MnIrCu2 in I4/mmm was studied in LDA (remark: doubtful: it includes the strain energy of another functional's geometry), where its enthalpy of formation equals 0.18 eV per atom.

cesium zinc arsenide (CsZnAs) in P-6m2 was studied in HSE06, where its B_0 equals 35 GPa.

Cs2P2SO5 in Imm2 (biaxial ε_∥ = +2%, (001) plane) was studied in WC, where its calculated E_g^dir equals 4.156 eV.

Li6SbO5I in F-43m (with the lattice vectors of Li6PO5I) was studied in HSE06+BSE, where its refractive index n at 589 nm with electron-hole interaction equals 2.017.

Within PBEsol, Al4PAs2Sb in R3m (remark: doubtful) is found to have a static dielectric constant κ of 12.0.

cobalt zinc germanide (Co2Zn2Ge) in P-3m1 (uniaxial [11-20] strain of -0.8%) was studied in MACE-MPA-0 (machine-learned potential) (remark: without LO-TO splitting), where its highest-frequency Γ mode without LO–TO splitting equals 266 cm^-1.

SbTe in I4/mmm was studied in r2SCAN, where its atomic volume equals 32.0 Å3/atom.

Within HSE06, TiCu2Al2 in I4/mmm is found to have a lowest Γ-point phonon frequency excluding acoustic modes (imaginary reported as negative) of 120.4 cm^-1.

Within optB88-vdW, tungsten ruthenium silicide (WRu3Si4) in R3 (under +1.5% shear between [11-20] and [1-100]) is found to have a density of states N(E) averaged over approximately E_F ± 0.2 eV of 0.581 states/eV per atom.

ordered MoOI0.5Br1.5 in P1 was studied in PBEsol+SOC (remark: doubtful), where its density of states N(E) averaged over approximately E_F ± 0.2 eV equals 0.477 states/eV per atom and its largest local magnetic moment (spin contribution) equals 0.901 μ_B.

ZrSn2S3Se3 in P3m1 (uniaxial strain ∥ [11-20]: +1.5%, transverse dimensions constant) was studied in HSE06+D3(BJ), where its lowest Γ-point phonon frequency excluding acoustic modes (imaginary reported as negative) equals 25.46 cm^-1.

Within r2SCAN+SOC, lanthanum ruthenium selenide (La2RuSe) in P4/mmm is found to have an atomic volume of 26.9 Å3/atom.

Within PET-MAD-S 1.6 (machine-learned potential), the Hf-Rh-Ag compound Hf4RhAg in P4/mmm (remark: without LO-TO splitting) is found to have a highest-frequency Γ mode without LO–TO splitting of 160 cm^-1.

Within SOGGA11, KLiGeF6 in P312 is found to have an average ε_∞ of 1.818, a polarization-averaged long-wavelength refractive index of 1.349 and an optical anisotropy Δn (n_e − n_o) of -0.013.

Within PET-OMat-S (machine-learned potential), potassium cobalt selenide (KCoSe2) in R3m is found to have an elastic stiffness c44 of 22.64 GPa, a Poisson's ratio (Voigt–Reuss–Hill average) of 0.263, a longitudinal sound speed in the polycrystalline material of 4.223 km s⁻¹, a polycrystalline transverse sound velocity of 2.395 km s⁻¹ and a Debye temperature from elastic wave velocities of 283.7 K.

InBPSb in R3m was studied in MACE-MPA-0+D3(BJ) (machine-learned potential), where its atomic volume equals 21.6 Å3/atom.

indium aluminum phosphide (InAl5P6) in P3m1 was studied in HSE06, where its m_e* equals 0.40 m_e.

Within LDA, GeSi2C2Sn in P3m1 is found to have an atomic volume of 14.9 Å3/atom.

Within MS2, scandium titanium carbide (Sc4TiC4) in I4/m is found to have a density of states N(E) averaged over approximately E_F ± 0.2 eV of 0.651 states/eV per atom.

molybdenum tungsten titanium silicide (Mo2WTiSi4) in Pmm2 was studied in PBEsol, where its Debye temperature from elastic wave velocities equals 436.4 K.

Within r2SCAN, LiAgIn2Se2S2 in C2 is found to have a m_e* of 0.19 m_e.

Within MS0, ordered Sn0.125Si0.875 in R3m (biaxial ε_∥ = -2%, (0001) plane) (remark: doubtful: the gap is so narrow that the bands may be crossed or inverted) is found to have a calculated bandgap of 0.10 eV.

Ti3Zn2Al in P2/m was studied in PET-OMat-S (machine-learned potential), where its maximum phonon frequency at Γ (simulation cell) equals 335.4 cm^-1.

lanthanum ruthenium indium boride (LaRu2In2B) in P4/mmm was studied in r2SCAN, where its phonon-induced electrical resistivity parallel to the basal plane at room temperature equals 40.66 μΩ-cm, its c-axis electron-phonon resistivity at room temperature equals 30.19 μΩ-cm, its electron-phonon coupling strength λ equals 0.200 and its mean free path l_e of conduction electrons at room temperature equals 8.988 nm.

rubidium mercury selenide (Rb2HgSe2) in I4/mmm was studied in SOGGA11, where its average ε_∞ equals 3.175 and its polarization-averaged long-wavelength refractive index equals 1.782.

Within rVV10, Hf2PtS4Se2 in P3m1 is found to have an atomic volume of 22.7 Å3/atom.

Cd3PbSe4 in Pm-3m was studied in HSEsol, where its density of states N(E) averaged over approximately E_F ± 0.4 eV equals 0.107 states/eV per atom, its VRH shear modulus G equals 30.97 GPa, its Hill-averaged Young's modulus equals 80.64 GPa, its maximum phonon frequency at Γ (simulation cell) equals 148.7 cm^-1, its Poisson's ratio (Voigt–Reuss–Hill average) equals 0.302 and its longitudinal sound speed in the polycrystalline material equals 3.805 km s⁻¹.

Within PBEsol, the Mg-Co-Zn-Cu compound Mg2CoZnCu2 in C2/m is found to have an enthalpy of formation of -0.10 eV per atom.

Within LDA, the Ta-Mo compound Ta3Mo5 in C2 is found to have a calculated bandgap of 0.00 eV.

Within PBEsol, B4PAs2Sb in Pmm2 is found to have a polycrystalline transverse sound velocity of 4.856 km s⁻¹ and a Debye temperature from elastic wave velocities of 658.4 K.

Within MS2, HfNbCGa in P63mc is found to have a density of states N(E) averaged over approximately E_F ± 0.2 eV of 0.271 states/eV per atom.

the W-Pd compound WPd3 in I4/mmm (uniaxial [110] strain of -1%) was studied in r2SCAN, where its average transverse strain equals 0.309 %.